Computed values

r²SCAN+rVV10 gives GaMn [Cmcm, no. 63] (under +1.2% shear between [100] and [010]) a D(E) averaged from about 0.2 eV below to about 0.2 eV above EF of 0.532 states/eV per atom, an average Fermi velocity of 5.195 10⁵ m/s, a spin polarization around the Fermi energy of -45.99 %, a maximum local spin moment of 3.514 Bohr magnetons, an elastic strain energy of 0.239 meV/atom and a τ_shear of 0.439 GPa.
PBEsol gives BaCuZn2Ga [Imm2] a D(E) averaged from about 0.2 eV below to about 0.2 eV above EF of 0.507 states/eV per atom, a shear modulus (VRH average) of 10.92 GPa, a Hill Young's modulus EH of 30.75 GPa, a direction-averaged Drude plasma frequency of 4.301 eV, a mean ρ0 × λ over crystal directions of 17.34 10⁻¹⁶ Ω m² and a Poisson's ratio (Hill) of 0.407.
PBEsol predicts that Pt5Au [P4/mmm] has a D(E) averaged from about 0.2 eV below to about 0.2 eV above EF of 1.441 states/eV per atom, a direction-averaged Drude plasma frequency of 6.383 eV, a Drude plasma frequency for light polarized in the basal plane of 6.772 eV, an intraband plasma frequency ωp (E ∥ c) of 5.521 eV, a mean ρ0 × λ over crystal directions of 5.596 10⁻¹⁶ Ω m² and a (ρλ)_ab of 4.815 10⁻¹⁶ Ω m².
LDA predicts that Sb3GaS4Te2 [Cm, no. 8] (keeping the In3GaS4Te2 lattice) has a D(E) averaged from about 0.2 eV below to about 0.2 eV above EF of 0.179 states/eV per atom.
r²SCAN predicts that MgCuO2 [Cmme] (+1.5% uniaxial strain along [010]) has a D(E) averaged from about 0.2 eV below to about 0.2 eV above EF of 0.256 states/eV per atom, an elastic strain energy of 1.398 meV/atom and a uniaxial stress (tension positive) of 3.069 GPa.
rMS-RPBEl gives EuCsS2 [P63/mmc, no. 194] a D(E) averaged from about 0.2 eV below to about 0.2 eV above EF of 0.843 states/eV per atom, a spin polarization around the Fermi energy of 100 % and a maximum local spin moment of 6.225 Bohr magnetons.
PBEsol gives Au3InSnBi [R3] a D(E) averaged from about 0.2 eV below to about 0.2 eV above EF of 0.419 states/eV per atom.
LDA predicts that Ge2Sn4SiC [Amm2, no. 38] has a D(E) averaged from about 0.2 eV below to about 0.2 eV above EF of 0.155 states/eV per atom.
TM gives Y2TeS [R3m] (remark: doubtful: the average over energy may be far from the value at the Fermi level itself, and can even change the other way) a D(E) averaged from about 0.2 eV below to about 0.2 eV above EF of 0.186 states/eV per atom.
r²SCAN gives TiZnGe [P-6m2] a D(E) averaged from about 0.2 eV below to about 0.2 eV above EF of 0.663 states/eV per atom, an average Fermi velocity of 3.412 10⁵ m/s, a direction-averaged Drude plasma frequency of 4.098 eV, a Drude plasma frequency for light polarized in the basal plane of 3.405 eV, an intraband plasma frequency ωp (E ∥ c) of 5.216 eV and a mean ρ0 × λ over crystal directions of 12.16 10⁻¹⁶ Ω m².
OFR2 predicts that AgAuO2 [Pmmm] has a D(E) averaged from about 0.2 eV below to about 0.2 eV above EF of 0.261 states/eV per atom and an average Fermi velocity of 3.128 10⁵ m/s.
vdW-DF-C09 gives In7Pb2 [P-31m] (remark: doubtful) a D(E) averaged from about 0.2 eV below to about 0.2 eV above EF of 0.461 states/eV per atom.
HSEsol+SOC gives RhMo2Ta3 [P4/mmm, no. 123] a D(E) averaged from about 0.2 eV below to about 0.2 eV above EF of 0.442 states/eV per atom.
r²SCAN gives Sn2Pd [Pnnm, no. 58] a D(E) averaged from about 0.2 eV below to about 0.2 eV above EF of 0.373 states/eV per atom, a direction-averaged Drude plasma frequency of 5.845 eV and a mean ρ0 × λ over crystal directions of 13.14 10⁻¹⁶ Ω m².
LAK predicts that Ru2MoTi3 [P4/mmm, no. 123] has a D(E) averaged from about 0.2 eV below to about 0.2 eV above EF of 0.626 states/eV per atom.
PBEsol gives Ru2Si [P-62m, no. 189] a D(E) averaged from about 0.2 eV below to about 0.2 eV above EF of 0.751 states/eV per atom.
WC gives ReWTa2P4 [P-6m2, no. 187] a D(E) averaged from about 0.2 eV below to about 0.2 eV above EF of 0.459 states/eV per atom.
LDA predicts that SrIr2O6 [P-31m] has a D(E) averaged from about 0.2 eV below to about 0.2 eV above EF of 0.846 states/eV per atom, a spin polarization around the Fermi energy of 20.66 % and a maximum local spin moment of 0.317 Bohr magnetons.
r²SCAN predicts that Ti4PdInC2 [P-6m2] (on the lattice of Ti4CuInC2) has a D(E) averaged from about 0.2 eV below to about 0.2 eV above EF of 0.683 states/eV per atom.
WC gives Al3CdLa3Ge2 [P-62m, no. 189] a D(E) averaged from about 0.2 eV below to about 0.2 eV above EF of 0.383 states/eV per atom.
TASK predicts that Ba2Rh2Zn [R-3m] (-2.4% biaxial strain in the (0001) plane) has a D(E) averaged from about 0.2 eV below to about 0.2 eV above EF of 0.886 states/eV per atom.
r²SCAN+SOC predicts that AlPdAuZr [F-43m, no. 216] has a D(E) averaged from about 0.2 eV below to about 0.2 eV above EF of 0.426 states/eV per atom and an average Fermi velocity of 5.889 10⁵ m/s.
HSE06 gives ZnNiPdCa2 [Imm2, no. 44] (biaxially strained by +3% in the (001) plane, cell otherwise fixed) a D(E) averaged from about 0.2 eV below to about 0.2 eV above EF of 0.362 states/eV per atom, an elastic strain energy of 14.56 meV/atom and a mean biaxial stress (tension positive) of 3.492 GPa.
r²SCAN predicts that Cu3AsTe4 [I-42m, no. 121] (-1% [100] uniaxial strain) has a D(E) averaged from about 0.2 eV below to about 0.2 eV above EF of 0.325 states/eV per atom, an elastic strain energy of 0.354 meV/atom and a uniaxial stress (tension positive) of -0.426 GPa.
r²SCAN+SOC predicts that InIr2Zr [I4/mmm, no. 139] has a D(E) averaged from about 0.2 eV below to about 0.2 eV above EF of 0.248 states/eV per atom and an average Fermi velocity of 8.080 10⁵ m/s.
r²SCAN gives PdPtLa2 [Fm-3m, no. 225] a D(E) averaged from about 0.2 eV below to about 0.2 eV above EF of 0.732 states/eV per atom and an average Fermi velocity of 5.456 10⁵ m/s.
PBEsol predicts that SnGe3 [P3m1] (-3% uniaxial strain along [11-20], other dimensions held) has a D(E) averaged from about 0.2 eV below to about 0.2 eV above EF of 0.103 states/eV per atom, an elastic strain energy of 8.411 meV/atom and a uniaxial stress (tension positive) of -3.451 GPa.
PBEsol gives ZrTiSi [Ima2] a D(E) averaged from about 0.2 eV below to about 0.2 eV above EF of 0.561 states/eV per atom, a shear modulus (VRH average) of 93.64 GPa, a Hill Young's modulus EH of 229.1 GPa, a direction-averaged Drude plasma frequency of 3.079 eV, a mean ρ0 × λ over crystal directions of 19.16 10⁻¹⁶ Ω m² and a Poisson's ratio (Hill) of 0.224.
LDA (VWN) gives Ni2Pt3Ru [P3m1, no. 156] a D(E) averaged from about 0.2 eV below to about 0.2 eV above EF of 1.765 states/eV per atom, a spin polarization around the Fermi energy of -40.34 % and a maximum local spin moment of 0.750 Bohr magnetons.
WC predicts that ZrMoC [P31m] (on the lattice of TiMoC) has a D(E) averaged from about 0.2 eV below to about 0.2 eV above EF of 0.557 states/eV per atom.
HSE12 gives Ga3ZnY3Ge2 [P-62m, no. 189] a D(E) averaged from about 0.2 eV below to about 0.2 eV above EF of 0.226 states/eV per atom.
HSE06 predicts that Ag3Pt [Pm-3m, no. 221] (remark: doubtful) has a D(E) averaged from about 0.2 eV below to about 0.2 eV above EF of 0.222 states/eV per atom.